crystal; symmetry; theory; remark; formation energy per atom [eV atom⁻¹]; measured
CuSe; F-43m; PET-OMAD-S (machine-learned potential); doubtful: it includes the strain energy of another functional's geometry; -0.10; CuSe (α, P63/mmc): formation enthalpy = -39.5 kJ/mol (298.15 K, direct synthesis calorimetry)